First-principles data

* Sc2Ni15Ir2 (R-3m): r2SCAN meta-GGA magnetic moment per atom 0.50 μB/atom
* NiPd6Au5 (Immm): r2SCAN meta-GGA magnetic moment per atom 0.15 μB/atom